Simulation summary

The (11-20) surface of MgSnN2 (space group R3m) (10.1 Å film) was studied in LDA, where its γ_surf equals 1.59 J/m2.

Within r2SCAN, a V_Zn[0] center (site 3 of 5) in Mg₂Zn₅O₇ (space group R3m, #160) (supercell of 42 atoms) is found to have a calculated largest eigenvalue gap in the neighborhood of the Fermi level of 1.484 eV and a calculated HOMO-LUMO energy gap ΔEHL of 0.000 eV.

Within r2SCAN, ordered TiGe₀.₇₅Si₁.₂₅ (space group C2, #5) is found to have a density of electronic states g(E) within roughly 0.4 eV on either side of the Fermi level of 0.341 states/eV per atom.

Within HSE06@PBE, a (001)-oriented surface of monoclinic GaAlO₃ (film 22.2 angstroms in thickness) is found to have an E_vac − E_VBM of 8.01 eV.